According to HSE06 + spin-orbit coupling, free carriers (electrons) in TaAgCa2O6 (P21/m) has a Seebeck coefficient at 900 K (doping 1e+18 per cm³) of -716 μV/K, a Seebeck coefficient at 900 K (doping 1e+19 per cm³) of -519 μV/K, a Seebeck coefficient at 900 K (doping 1e+20 per cm³) of -323 μV/K and a Seebeck coefficient at 900 K (doping 1e+21 per cm³) of -143 μV/K.
At the HSE06 + spin-orbit coupling level, free carriers (electrons) in rocksalt NaI shows a Seebeck coefficient at 900 K (doping 1e+18 per cm³) of -470 μV/K, a Seebeck coefficient at 900 K (doping 1e+19 per cm³) of -275 μV/K and a Seebeck coefficient at 900 K (doping 1e+20 per cm³) of -109 μV/K.
According to r2SCAN + spin-orbit coupling, free carriers (electrons) in ScSe2 (C2/m) has a Seebeck coefficient at 900 K (doping 1e+18 per cm³) of -690 μV/K, a Seebeck coefficient at 900 K (doping 1e+19 per cm³) of -498 μV/K, a Seebeck coefficient at 900 K (doping 1e+20 per cm³) of -303 μV/K and a Seebeck coefficient at 900 K (doping 1e+21 per cm³) of -130 μV/K.
At the HSE06 + spin-orbit coupling level, holes in InGeS3 (C2/m) shows a Seebeck coefficient at 900 K (doping 1e+18 per cm³) of 706 μV/K, a Seebeck coefficient at 900 K (doping 1e+19 per cm³) of 512 μV/K, a Seebeck coefficient at 900 K (doping 1e+20 per cm³) of 314 μV/K and a Seebeck coefficient at 900 K (doping 1e+21 per cm³) of 116 μV/K.
According to HSE06 + spin-orbit coupling, electrons in CuGa2AsTe2 (I-4m2) has a Seebeck coefficient at 900 K (doping 1e+18 per cm³) of -525 μV/K, a Seebeck coefficient at 900 K (doping 1e+19 per cm³) of -358 μV/K and a Seebeck coefficient at 900 K (doping 1e+20 per cm³) of -199 μV/K.
According to r2SCAN + spin-orbit coupling, holes in AlMgON (Pca21) has a Seebeck coefficient at 900 K (doping 1e+18 per cm³) of 739 μV/K, a Seebeck coefficient at 900 K (doping 1e+19 per cm³) of 541 μV/K, a Seebeck coefficient at 900 K (doping 1e+20 per cm³) of 343 μV/K and a Seebeck coefficient at 900 K (doping 1e+21 per cm³) of 154 μV/K.
According to r2SCAN + spin-orbit coupling, electrons in CdGaAsS (R3m) has a Seebeck coefficient at 900 K (doping 1e+18 per cm³) of -325 μV/K and a Seebeck coefficient at 900 K (doping 1e+19 per cm³) of -152 μV/K.
According to HSE06 + spin-orbit coupling, holes in NaK2BP2 (C2/m) has a Seebeck coefficient at 900 K (doping 1e+18 per cm³) of 727 μV/K, a Seebeck coefficient at 900 K (doping 1e+19 per cm³) of 529 μV/K, a Seebeck coefficient at 900 K (doping 1e+20 per cm³) of 331 μV/K and a Seebeck coefficient at 900 K (doping 1e+21 per cm³) of 141 μV/K.
According to HSE06 + spin-orbit coupling, electrons in Ca4BiAsO (I4mm) has a Seebeck coefficient at 900 K (doping 1e+18 per cm³) of -529 μV/K, a Seebeck coefficient at 900 K (doping 1e+19 per cm³) of -334 μV/K, a Seebeck coefficient at 900 K (doping 1e+20 per cm³) of -169 μV/K and a Seebeck coefficient at 900 K (doping 1e+21 per cm³) of -82 μV/K.
According to r2SCAN + spin-orbit coupling, free carriers (electrons) in Zn2Si2As3P (C2) has a Seebeck coefficient at 900 K (doping 1e+18 per cm³) of -649 μV/K, a Seebeck coefficient at 900 K (doping 1e+19 per cm³) of -452 μV/K, a Seebeck coefficient at 900 K (doping 1e+20 per cm³) of -261 μV/K and a Seebeck coefficient at 900 K (doping 1e+21 per cm³) of -116 μV/K.
At the HSE06 + spin-orbit coupling level, holes in CuAg3S2 (I41/a) shows a Seebeck coefficient at 900 K (doping 1e+18 per cm³) of 798 μV/K, a Seebeck coefficient at 900 K (doping 1e+19 per cm³) of 599 μV/K, a Seebeck coefficient at 900 K (doping 1e+20 per cm³) of 401 μV/K and a Seebeck coefficient at 900 K (doping 1e+21 per cm³) of 203 μV/K.
At the r2SCAN + spin-orbit coupling level, holes in kesterite-type ZnAg2GeS4 shows a Seebeck coefficient at 900 K (doping 1e+18 per cm³) of 788 μV/K, a Seebeck coefficient at 900 K (doping 1e+19 per cm³) of 592 μV/K, a Seebeck coefficient at 900 K (doping 1e+20 per cm³) of 394 μV/K and a Seebeck coefficient at 900 K (doping 1e+21 per cm³) of 200 μV/K.
At the HSE06 + spin-orbit coupling level, free carriers (electrons) in Al2Ge2O7 (P21/c) shows a Seebeck coefficient at 900 K (doping 1e+18 per cm³) of -517 μV/K, a Seebeck coefficient at 900 K (doping 1e+19 per cm³) of -321 μV/K and a Seebeck coefficient at 900 K (doping 1e+20 per cm³) of -143 μV/K.
According to r2SCAN + spin-orbit coupling, free carriers (electrons) in Au3La3Sb4 (I-43d) (remark: The undoped crystal's own electrons and holes change the coefficient by 10 μV/K or more up to 10¹⁸ per cm³ at 600 K and up to 10¹⁹ at 900 K, and the second set's often at heavier doping and lower temperature too. Those values hang on the gap, and on giving electrons and holes the same relaxation time. r2SCAN usually makes a gap too narrow. HSE06 gives these bands a gap of 0.77 eV) has a Seebeck coefficient at 900 K (doping 1e+18 per cm³) of -304 μV/K, a Seebeck coefficient at 900 K (doping 1e+19 per cm³) of -394 μV/K, a Seebeck coefficient at 900 K (doping 1e+20 per cm³) of -259 μV/K and a Seebeck coefficient at 900 K (doping 1e+21 per cm³) of -96 μV/K.
According to HSE06 + spin-orbit coupling, free carriers (electrons) in In6Se7 (P21/m) has a Seebeck coefficient at 900 K (doping 1e+18 per cm³) of -111 μV/K, a Seebeck coefficient at 900 K (doping 1e+19 per cm³) of -252 μV/K, a Seebeck coefficient at 900 K (doping 1e+20 per cm³) of -192 μV/K and a Seebeck coefficient at 900 K (doping 1e+21 per cm³) of -64 μV/K.
According to HSE06 + spin-orbit coupling, holes in AlAuTe2 (Pccm) has a Seebeck coefficient at 900 K (doping 1e+18 per cm³) of 577 μV/K, a Seebeck coefficient at 900 K (doping 1e+19 per cm³) of 381 μV/K, a Seebeck coefficient at 900 K (doping 1e+20 per cm³) of 203 μV/K and a Seebeck coefficient at 900 K (doping 1e+21 per cm³) of 93 μV/K.
At the r2SCAN + spin-orbit coupling level, electrons in RbPaF6 (Cmme) (remark: The electrons are so heavy that they may hop rather than move in bands, which the calculation assumes) shows a Seebeck coefficient at 900 K (doping 1e+18 per cm³) of -806 μV/K, a Seebeck coefficient at 900 K (doping 1e+19 per cm³) of -607 μV/K, a Seebeck coefficient at 900 K (doping 1e+20 per cm³) of -408 μV/K and a Seebeck coefficient at 900 K (doping 1e+21 per cm³) of -204 μV/K.
According to r2SCAN + spin-orbit coupling, free carriers (electrons) in MoBa3O6 (R-3) has a Seebeck coefficient at 900 K (doping 1e+18 per cm³) of -760 μV/K, a Seebeck coefficient at 900 K (doping 1e+19 per cm³) of -562 μV/K, a Seebeck coefficient at 900 K (doping 1e+20 per cm³) of -364 μV/K and a Seebeck coefficient at 900 K (doping 1e+21 per cm³) of -172 μV/K.
At the HSE06 + spin-orbit coupling level, holes in TiCu4Se4 (I-42m) shows a Seebeck coefficient at 900 K (doping 1e+18 per cm³) of 792 μV/K, a Seebeck coefficient at 900 K (doping 1e+19 per cm³) of 594 μV/K, a Seebeck coefficient at 900 K (doping 1e+20 per cm³) of 397 μV/K and a Seebeck coefficient at 900 K (doping 1e+21 per cm³) of 213 μV/K.
At the HSE06 + spin-orbit coupling level, free carriers (electrons) in Ga3PTe3 (Cm) shows a Seebeck coefficient at 900 K (doping 1e+18 per cm³) of -186 μV/K, a Seebeck coefficient at 900 K (doping 1e+19 per cm³) of -302 μV/K, a Seebeck coefficient at 900 K (doping 1e+20 per cm³) of -196 μV/K and a Seebeck coefficient at 900 K (doping 1e+21 per cm³) of -78 μV/K.
At the r2SCAN + spin-orbit coupling level, free carriers (electrons) in Na2SiO3 (Cmc21) shows a Seebeck coefficient at 900 K (doping 1e+18 per cm³) of -542 μV/K, a Seebeck coefficient at 900 K (doping 1e+19 per cm³) of -345 μV/K and a Seebeck coefficient at 900 K (doping 1e+20 per cm³) of -162 μV/K.
At the r2SCAN + spin-orbit coupling level, free carriers (electrons) in MoO3 (Pna21) shows a Seebeck coefficient at 900 K (doping 1e+18 per cm³) of -735 μV/K, a Seebeck coefficient at 900 K (doping 1e+19 per cm³) of -537 μV/K, a Seebeck coefficient at 900 K (doping 1e+20 per cm³) of -340 μV/K and a Seebeck coefficient at 900 K (doping 1e+21 per cm³) of -151 μV/K.
At the r2SCAN + spin-orbit coupling level, holes in LaLiGe2 (Pnma) (remark: The undoped crystal's own electrons and holes change the coefficient by 10 μV/K or more up to 10²¹ per cm³ at 300 K, up to 10²¹ at 600 K and up to 10²¹ at 900 K, and the second set's often at heavier doping and lower temperature too. Those values, of which some even have their sign reversed, hang on the overlap, and on giving electrons and holes the same relaxation time. r2SCAN can close a real gap. HSE06 gives these bands no gap) shows a Seebeck coefficient at 900 K (doping 1e+18 per cm³) of -5 μV/K, a Seebeck coefficient at 900 K (doping 1e+19 per cm³) of -5 μV/K, a Seebeck coefficient at 900 K (doping 1e+20 per cm³) of -5 μV/K and a Seebeck coefficient at 900 K (doping 1e+21 per cm³) of -4 μV/K.
At the HSE06 + spin-orbit coupling level, free carriers (electrons) in AlGaCu2Se4 (I-4) shows a Seebeck coefficient at 900 K (doping 1e+18 per cm³) of -399 μV/K, a Seebeck coefficient at 900 K (doping 1e+19 per cm³) of -211 μV/K and a Seebeck coefficient at 900 K (doping 1e+20 per cm³) of -91 μV/K.